Calculated properties

According to HSE06 ΔSCF on r2SCAN+rVV10 geometries, a surface C atom (bonded to 3 H, and to C of the adsorbate; 0.2 Å above the adsorbate-free surface's top heavy atom) beside reacted MeCHO (turned into C3H7O (with CH3 from the slab, on Si)) on a-SiO2 with 2.1 OSiMe3/nm² and 2.1 OH/nm² (areal coverage of 0.69 per square nanometer) (remark: its lab check passed, but had no case like this; one small patch, and a learned potential made the glass; the surface is metastable, as it has a lower form; other products may be lower) has a core-level C 1s binding energy (from the vacuum level of the adsorbate-free surface, calibrated to one measured line) of 289.37 eV.